Ba₂SiSe₄ (Pnma, No. 62) / HSE06 / calculated least direct gap 3.03 eV / calculated band gap with spin-orbit coupling 2.99 eV
CdSr₂F₆ (I4/mmm, No. 139) / HSE06 / calculated least direct gap 6.76 eV
Gd₂Si₂O₇ (C2/m, No. 12) / HSE06 / calculated least direct gap 6.39 eV
GaYCaO₄ (Pnma, No. 62) / HSE06 / calculated least direct gap 5.65 eV / density 5.18 g/cm³ / energy above competing phases 117 meV/atom
Sn₂K₄GeSi (I4̄, No. 82) / HSE06 / calculated least direct gap 1.51 eV / calculated band gap with spin-orbit coupling 1.37 eV
Mo₆Mg₂GdLiO₁₆ (P3m1, No. 156) / r2SCANh / calculated least direct gap 2.44 eV / density 5.81 g/cm³ / energy above competing phases 5 meV/atom
CdCu₂GeTe₃Se (Cm, No. 8) / HSE06+D3 / calculated least direct gap 0.88 eV / calculated band gap with spin-orbit coupling 0.62 eV / density 6.17 g/cm³ / energy above competing phases 8 meV/atom
BiIrSe (Pbca) / HSE06 / calculated least direct gap 1.39 eV